DFT results

YbCdPb [P-62m] by DFT-r2SCAN → volume-normalized absorption cross section of a small nanosphere in water (400–700 nm) 11 μm²/μm³, volume-normalized absorption cross section of a small nanosphere in water (700–1350 nm) 2.9 μm²/μm³
Ca2Zn5Ge3 [P-4m2] by DFT-r2SCAN → volume-normalized absorption cross section of a small nanosphere in water (400–700 nm) 12 μm²/μm³, volume-normalized absorption cross section of a small nanosphere in water (700–1350 nm) 4.6 μm²/μm³
Rh2 Si2 Yb1 [I4/mmm, no. 139] by DFT-r2SCAN → volume-normalized absorption cross section of a small nanosphere in water (400–700 nm) 22 μm²/μm³, volume-normalized absorption cross section of a small nanosphere in water (700–1350 nm) 5.3 μm²/μm³
hcp Ho by DFT-r2SCAN → volume-normalized absorption cross section of a small nanosphere in water (400–700 nm) 16 μm²/μm³, volume-normalized absorption cross section of a small nanosphere in water (700–1350 nm) 5.6 μm²/μm³
Nb1 Zn5 [Cmmm, no. 65] by DFT-r2SCAN → volume-normalized absorption cross section of a small nanosphere in water (400–700 nm) 11 μm²/μm³, volume-normalized absorption cross section of a small nanosphere in water (700–1350 nm) 6.0 μm²/μm³
Sc2HfCuAu2Zn3 [Amm2] by DFT-r2SCAN → volume-normalized absorption cross section of a small nanosphere in water (400–700 nm) 19 μm²/μm³, volume-normalized absorption cross section of a small nanosphere in water (700–1350 nm) 5.1 μm²/μm³
Co1 Fe5 [P3̄m1, no. 164] by DFT-r2SCAN → volume-normalized absorption cross section of a small nanosphere in water (400–700 nm) 15 μm²/μm³, volume-normalized absorption cross section of a small nanosphere in water (700–1350 nm) 5.7 μm²/μm³
Bi1 Rh4 Sn3 Sr2 [P4̄m2, no. 115] by DFT-r2SCAN → volume-normalized absorption cross section of a small nanosphere in water (400–700 nm) 28 μm²/μm³, volume-normalized absorption cross section of a small nanosphere in water (700–1350 nm) 5.7 μm²/μm³
Al1 Co2 Ta1 [Fm3̄m, no. 225] by DFT-r2SCAN → volume-normalized absorption cross section of a small nanosphere in water (400–700 nm) 4.9 μm²/μm³, volume-normalized absorption cross section of a small nanosphere in water (700–1350 nm) 3.9 μm²/μm³
Hf1 Pt2 Zn1 [Fm3̄m, no. 225] by DFT-r2SCAN → volume-normalized absorption cross section of a small nanosphere in water (400–700 nm) 28 μm²/μm³, volume-normalized absorption cross section of a small nanosphere in water (700–1350 nm) 2.3 μm²/μm³
Co2 Se1 Te3 [C2/m, no. 12] by r2SCAN+rVV10 → volume-normalized absorption cross section of a small nanosphere in water (400–700 nm) 18 μm²/μm³, volume-normalized absorption cross section of a small nanosphere in water (700–1350 nm) 6.5 μm²/μm³
Al1 Hf2 Si1 [Amm2, no. 38] by DFT-r2SCAN → volume-normalized absorption cross section of a small nanosphere in water (400–700 nm) 13 μm²/μm³, volume-normalized absorption cross section of a small nanosphere in water (700–1350 nm) 6.0 μm²/μm³